Mn2Fe2Co (R3m)
functional: SevenNet-l3i5 (machine-learned potential)
remark: without LO-TO splitting
highest optical phonon frequency at Γ: 563 cm^-1